DFT results

| crystal | system | method | remark | result |
|---|---|---|---|---|
| amorphous SiO2 surface with 4.1 OH nm⁻² | etch step (*O)2SiF2 + HF(g) + NH3(g) → (*O)SiF3 + *OH + NH3(g) (HF breaking the Si-O back bond, with NH3 as the proton's relay; once the site has reacted with 1 HF), reactant-state bonds at one Si centre: r(Si–F) = 1.57/1.58 Å, r(Si–O) = 1.59/1.61 Å, cell area = 1.45 nm² | ωB97M-V//r2SCAN+rVV10 with a CCSD(T) cluster correction | r2SCAN+rVV10 missed its lab check on barriers; a higher saddle may lie on the way; one patch of a glass that a learned potential made; one site of one small amorphous model; the surface is metastable, as it has a lower form | intrinsic activation energy (relative to the adsorbed reactant) 0.61 eV; energy of the transition state relative to the isolated reactants -0.95 eV; Ea,rev (from an intermediate) 0.52 eV; maximum energy climb along the path through desorption, from any state to a later one 0.99 eV |
| otherwise H-covered Si(110) | reaction SiCl4(g) → SiCl3* + Cl* (dissociative adsorption) at two bonded surface atoms (bare Si and bare Si), 1.25 nm² cell | HSE06-D3(BJ)//r2SCAN+rVV10 with a CCSD(T) cluster correction | r2SCAN+rVV10 missed its lab check on barriers | activation barrier from the adsorbed state 0.48 eV; apparent activation energy (TS relative to the separated reactants) 0.05 eV; energy barrier of the reverse step 2.40 eV; overall barrier height, largest energy difference between any state and a later, higher one 0.48 eV |